First-principles data

We ran r2SCAN on Nb8AsP7 (Cmm2, #35) and found that its longest distance from P to its first shell of neighbours is 2.566 Å.
When strontium platinum gallium germanide (Sr2Pt2GaGe) (P4mm, #99) is calculated with PBEsol+SOC, the density of states within about 0.2 eV of the Fermi level is 0.680 states/eV per atom.
When strontium zinc phosphide (SrZn2P2) (P-3m1, #164) (at 6 GPa) is calculated with PET-MAD-S 1.6 (machine-learned potential), the volume is 18.9 Å³ per atom.
When strontium platinum oxide (Sr2PtO4) (Cmmm, #65) is calculated with PBEsol, the volume is 16.5 Å³ per atom.
We ran PBEsol on YMn2Sn2 intermetallic (I4/mmm, #139) (on the lattice of YMn2Ge2) and found that its magnetic moment is 0.74 μB per atom.
When vanadium iron zinc nitride (VFe2ZnN) (P4/mmm, #123) is calculated with SCAN (remark: not the ground state), the magnetic moment is 1.14 μB per atom.
We ran r2SCAN on calcium oxide (CaO) (+5.4% shear strain between [110] and [001]) and found that its mean distance to the nearest neighbour is 2.398 Å, its shortest distance from O to its first shell of neighbours is 2.398 Å and its longest distance from O to its first shell of neighbours is 2.398 Å.
When SnSeTe (P-3m1, #164) (+3% biaxial strain in the (0001) plane, other dimensions held) is calculated with LDA (remark: doubtful: it relaxed to a cell whose proportions differ from the given one's by over 8%; without LO-TO splitting), the highest zone-center phonon is 194 cm⁻¹.